First-principles data

When Ca2CdZn3Te6 [P3m1] is calculated with DD-r²SCANH, the theoretical direct band gap is 2.438 eV. We ran PBE0 on AsSb3Se3Te3 [Pm] and found that its theoretical direct band gap is 0.999 eV.